Simulation summary

Compound & Space group & Functional & Result \\
\hline
Mg2ZrCu9 & R-3m & r2SCAN & unscreened Drude ħω_p 4.32 eV; smallest principal Drude plasma energy ħω_p 4.15 eV; lowest bulk plasmon energy 11.56 eV; plasmonic FOM (−Re ε/Im ε) at 633 nm 0.98; opaque-surface solar absorptance α_sol 26 %; VLT (10 nm film) 30 % \\
tetragonal Al₄Au₃PdSr₂ & P4̄m2, tetragonal & r2SCAN & unscreened Drude ħω_p 4.76 eV; smallest principal Drude plasma energy ħω_p 3.59 eV; lowest bulk plasmon energy 10.13 eV; plasmonic FOM (−Re ε/Im ε) at 633 nm 0.64; opaque-surface solar absorptance α_sol 30 %; VLT (10 nm film) 29 % \\
tetragonal AsPd₄ & P4̄2₁c, tetragonal & r2SCAN & unscreened Drude ħω_p 3.36 eV; smallest principal Drude plasma energy ħω_p 2.33 eV; plasmonic FOM (−Re ε/Im ε) at 633 nm 0.35; opaque-surface solar absorptance α_sol 39 %; VLT (10 nm film) 27 %; width of the hyperbolic region 0.00 eV \\
trigonal Mg₂Ti & P3̄m1, trigonal & r2SCAN & unscreened Drude ħω_p 3.51 eV; smallest principal Drude plasma energy ħω_p 1.24 eV; lowest bulk plasmon energy 12.93 eV; plasmonic FOM (−Re ε/Im ε) at 633 nm 1.2; opaque-surface solar absorptance α_sol 26 %; VLT (10 nm film) 19 % \\
tetragonal As₂Rh₅Y₂ & P4/mmm, tetragonal & r2SCAN & unscreened Drude ħω_p 3.32 eV; smallest principal Drude plasma energy ħω_p 3.06 eV; lowest bulk plasmon energy 13.02 eV; plasmonic FOM (−Re ε/Im ε) at 633 nm 0.48; opaque-surface solar absorptance α_sol 39 %; VLT (10 nm film) 25 % \\
Ba2Mg15Al2 & R-3m & r2SCAN & unscreened Drude ħω_p 3.01 eV; smallest principal Drude plasma energy ħω_p 2.78 eV; lowest bulk plasmon energy 10.33 eV; plasmonic FOM (−Re ε/Im ε) at 633 nm 1.1; opaque-surface solar absorptance α_sol 24 %; VLT (10 nm film) 19 % \\
orthorhombic PdPt₄Ti & Cmmm, orthorhombic & r2SCAN & unscreened Drude ħω_p 4.74 eV; smallest principal Drude plasma energy ħω_p 3.61 eV; opaque-surface solar absorptance α_sol 34 %; VLT (10 nm film) 10 %; width of the hyperbolic region 0.00 eV; average interband contribution to Im(ε) in the 800–2500 nm range 47 \\
Ag2GaAl6 & Immm & r2SCAN & unscreened Drude ħω_p 8.77 eV; smallest principal Drude plasma energy ħω_p 7.99 eV; lowest bulk plasmon energy 14.98 eV; plasmonic FOM (−Re ε/Im ε) at 633 nm 1.2; opaque-surface solar absorptance α_sol 15 %; VLT (10 nm film) 11 % \\
Ca3IrGe3 & Cmcm & r2SCAN & unscreened Drude ħω_p 2.90 eV; smallest principal Drude plasma energy ħω_p 1.55 eV; lowest bulk plasmon energy 14.94 eV; opaque-surface solar absorptance α_sol 54 %; VLT (10 nm film) 26 %; width of the hyperbolic region 0.09 eV \\
hexagonal YZr₁₁ & P6/mmm, hexagonal & r2SCAN & unscreened Drude ħω_p 2.74 eV; lowest bulk plasmon energy 15.85 eV; plasmonic FOM (−Re ε/Im ε) at 633 nm 0.16; opaque-surface solar absorptance α_sol 37 %; VLT (10 nm film) 20 %; width of the hyperbolic region 0.00 eV \\
hexagonal CuGaY & P6̄m2, hexagonal & r2SCAN & unscreened Drude ħω_p 4.91 eV; smallest principal Drude plasma energy ħω_p 3.88 eV; lowest bulk plasmon energy 13.62 eV; plasmonic FOM (−Re ε/Im ε) at 633 nm 0.44; opaque-surface solar absorptance α_sol 41 %; VLT (10 nm film) 39 % \\
tetragonal Hf₂Pd₉Te & P4/mmm, tetragonal & r2SCAN & unscreened Drude ħω_p 3.25 eV; smallest principal Drude plasma energy ħω_p 1.96 eV; opaque-surface solar absorptance α_sol 46 %; VLT (10 nm film) 15 %; width of the hyperbolic region 0.03 eV; average interband contribution to Im(ε) in the 800–2500 nm range 22 \\
orthorhombic AgLaPt & Cmcm, orthorhombic & r2SCAN & unscreened Drude ħω_p 3.97 eV; smallest principal Drude plasma energy ħω_p 3.56 eV; lowest bulk plasmon energy 11.14 eV; opaque-surface solar absorptance α_sol 48 %; VLT (10 nm film) 31 %; width of the hyperbolic region 0.00 eV \\
monoclinic CrMo₄V₈ & C2/m, monoclinic & r2SCAN & unscreened Drude ħω_p 4.77 eV; smallest principal Drude plasma energy ħω_p 4.37 eV; lowest bulk plasmon energy 10.88 eV; plasmonic FOM (−Re ε/Im ε) at 633 nm 0.05; opaque-surface solar absorptance α_sol 33 %; VLT (10 nm film) 15 % \\
tetragonal CuMg₃Y & I4mm, tetragonal & r2SCAN & unscreened Drude ħω_p 5.40 eV; smallest principal Drude plasma energy ħω_p 4.06 eV; lowest bulk plasmon energy 11.35 eV; plasmonic FOM (−Re ε/Im ε) at 633 nm 0.40; opaque-surface solar absorptance α_sol 31 %; VLT (10 nm film) 28 % \\
tetragonal AgAuIn₂Pd₂Zr₂ & P4̄m2, tetragonal & r2SCAN & unscreened Drude ħω_p 4.30 eV; smallest principal Drude plasma energy ħω_p 4.14 eV; lowest bulk plasmon energy 12.65 eV; opaque-surface solar absorptance α_sol 48 %; VLT (10 nm film) 36 %; width of the hyperbolic region 0.00 eV \\
Mg4ZnIn3 & P4/mmm & r2SCAN & unscreened Drude ħω_p 9.04 eV; smallest principal Drude plasma energy ħω_p 8.29 eV; lowest bulk plasmon energy 11.58 eV; plasmonic FOM (−Re ε/Im ε) at 633 nm 1.0; opaque-surface solar absorptance α_sol 16 %; VLT (10 nm film) 13 % \\
tetragonal Mg₄Pd₁₅Ta & P4/mmm, tetragonal & r2SCAN & unscreened Drude ħω_p 3.79 eV; smallest principal Drude plasma energy ħω_p 3.08 eV; plasmonic FOM (−Re ε/Im ε) at 633 nm 0.10; opaque-surface solar absorptance α_sol 37 %; VLT (10 nm film) 19 %; width of the hyperbolic region 0.00 eV \\
cubic Au₄BiSb₃ & Pm3̄m, cubic & r2SCAN & unscreened Drude ħω_p 9.34 eV; lowest bulk plasmon energy 9.49 eV; plasmonic FOM (−Re ε/Im ε) at 633 nm 0.98; opaque-surface solar absorptance α_sol 16 %; VLT (10 nm film) 14 %; average interband contribution to Im(ε) in the 800–2500 nm range 27 \\
tetragonal Cr₄Mn₅V & P4/mmm, tetragonal & r2SCAN & unscreened Drude ħω_p 4.76 eV; smallest principal Drude plasma energy ħω_p 4.37 eV; lowest bulk plasmon energy 15.20 eV; opaque-surface solar absorptance α_sol 51 %; VLT (10 nm film) 33 %; width of the hyperbolic region 0.00 eV \\
hexagonal PSb₃Zr₅ & P6₃/mcm, hexagonal & r2SCAN & unscreened Drude ħω_p 2.94 eV; smallest principal Drude plasma energy ħω_p 2.68 eV; lowest bulk plasmon energy 18.16 eV; plasmonic FOM (−Re ε/Im ε) at 633 nm 0.09; opaque-surface solar absorptance α_sol 43 %; VLT (10 nm film) 25 % \\
orthorhombic TaW & Cmmm, orthorhombic & r2SCAN & unscreened Drude ħω_p 7.77 eV; smallest principal Drude plasma energy ħω_p 7.70 eV; plasmonic FOM (−Re ε/Im ε) at 633 nm 0.06; opaque-surface solar absorptance α_sol 35 %; VLT (10 nm film) 20 %; average interband contribution to Im(ε) in the 800–2500 nm range 20 \\
orthorhombic Ag₂BaIn₁₀ & Fmmm, orthorhombic & r2SCAN & unscreened Drude ħω_p 4.93 eV; smallest principal Drude plasma energy ħω_p 4.44 eV; lowest bulk plasmon energy 10.50 eV; plasmonic FOM (−Re ε/Im ε) at 633 nm 1.0; opaque-surface solar absorptance α_sol 21 %; VLT (10 nm film) 15 % \\
cubic PdSb₃ & Im3̄, cubic & r2SCAN+rVV10 & unscreened Drude ħω_p 3.65 eV; lowest bulk plasmon energy 15.52 eV; plasmonic FOM (−Re ε/Im ε) at 633 nm 0.06; opaque-surface solar absorptance α_sol 42 %; VLT (10 nm film) 20 %; average interband contribution to Im(ε) in the 800–2500 nm range 29 \\